Simulation summary

According to DFT (r2SCAN), BaAgGe3 (I4mm) has an enthalpy of formation of -0.34 eV/atom.
At the r2SCAN+rVV10 level, Tl2InBr3 (P-3m1) shows an enthalpy of formation of -0.87 eV/atom.
At the DFT (r2SCAN) level, RePtAl3 (P3m1) shows an enthalpy of formation of -0.46 eV/atom.
At the DFT (r2SCAN) level, Sr2CuO2Cl2 (I4/mmm) shows an enthalpy of formation of -2.38 eV/atom.